Computed values

| Crystal | Space group | System | lab value | Theory | Remark | Result |
|---|---|---|---|---|---|---|
| monoclinic Cs4Cr2O5 | C2/c, no. 15 | - | - | r2SCAN | - | maximum local spin moment 2.640 μB |
| tetragonal Be2RuPt | P4/mmm, no. 123 | under 8 GPa pressure | - | PBEsol | without LO-TO splitting | top zone-centre optical mode 530 cm^-1 |
| NaAuRe2O8 | I-4 | at 1.5 GPa | - | BLYP | - | effective mass of electrons 0.77 m0 |
| monoclinic YInGaAs3 | C2/m, no. 12 | - | - | PET-OMat-S (machine-learned potential) | without LO-TO splitting | top zone-centre optical mode 199 cm^-1 |
| tetragonal Ni2SSe | P4mm, no. 99 | - | - | r2SCAN | - | density of states within about 0.2 eV of the Fermi energy 1.104 states/eV per atom; average electron speed at the Fermi level 3.317 10⁵ m/s |
| orthorhombic TlGaSeTe | Ima2, no. 46 | - | - | WC | - | calculated band gap 0.39 eV |
| Al2ScInN4 | P2/m | - | - | PBEsol | doubtful | effective mass of electrons 0.54 m0 |
| tetragonal ScAlN2 | I-42d, no. 122 | - | - | PBEsol | - | cell volume per atom 12.3 Å³/atom |
| monoclinic Li2CuAl3O6 | C2/m, no. 12 | - | - | PBE | - | cell volume per atom 9.3 Å³/atom |
| cubic NiPd | Pm-3m, no. 221 | - | - | WC | - | density of states within about 0.2 eV of the Fermi energy 1.528 states/eV per atom; average electron speed at the Fermi level 2.689 10⁵ m/s; near-E_F spin polarization -58.39 %; maximum local spin moment 0.800 μB |
| InAl2BSb4 | P3m1 | - | - | PET-OMAD-S (machine-learned potential) | - | C44 15.57 GPa |
| BaSn2PAs | P4mm | - | - | r2SCAN | - | formation energy per atom -0.29 eV per atom |
| trigonal ScAl3B2N6 | P3m1, no. 156 | under 16 GPa pressure | - | PBE | - | effective mass of electrons 1.82 m0 |
| tetragonal Ca2MgPbGe2 | P-4m2, no. 115 | P-4m2-ordered, unlike-pair fraction 33% | - | r2SCAN+SOC | doubtful: it includes the strain energy of another functional's geometry | ΔE relative to the P-4m2 ordered structure (100% unlike pairs) 84.46 meV per atom |
| rhombohedral K4CdP2 | R-3m, no. 166 | uniaxial [0001] strain of +3% | - | LDA | - | lowest ω_opt(Γ) (< 0 if imaginary) 56.93 cm^-1 |
| rhombohedral BaTiO3 | R3m, no. 160 | - | static permittivity = 500 (trigonal, 173 to 203 K, approximate, below 1e8 Hz) | PBEsol | - | static dielectric constant κ 48.8 |
| β-GaS | P63/mmc | +3% biaxial strain in the (0001) plane, other dimensions held | - | PET-MAD-S 1.6+D3(BJ) (machine-learned potential) | - | E_strain 17.48 meV per atom; mean biaxial stress (tension positive) 4.045 GPa |
| tetragonal TiTaRu2 | P4/mmm, no. 123 | - | - | PET-MAD-S 1.6 (machine-learned potential) | - | cell volume per atom 15.3 Å³/atom |
| tetragonal Fe3PdPtNi | P4mm, no. 99 | - | - | optB88-vdW | not the ground state | density of states within about 0.2 eV of the Fermi energy 1.024 states/eV per atom; near-E_F spin polarization -71.54 %; maximum local spin moment 3.041 μB |
| monoclinic SnSiO4 | P2, no. 3 | biaxially strained by -0.8% in the (100) plane | - | MACE-MPA-0 (machine-learned potential) | - | E_strain 0.350 meV per atom; mean biaxial stress (tension positive) -0.466 GPa |
| trigonal HgCdSe2 | P3m1, no. 156 | under 2 GPa pressure | - | HSE06 | - | calculated band gap 0.27 eV |
| tetragonal BaPbGe2O6 | P4/mmm, no. 123 | - | - | MACE-MPA-0 (machine-learned potential) | - | cell volume per atom 12.3 Å³/atom |
| CoCl2 | - | freestanding sheet | - | r2SCAN | - | average in-plane Young's modulus Y_2D 39.74 N/m; maximum local spin moment 2.629 μB |
| cubic PbTiO3 | - | under 10 GPa pressure | - | LDA | - | calculated minimum direct band gap 1.446 eV |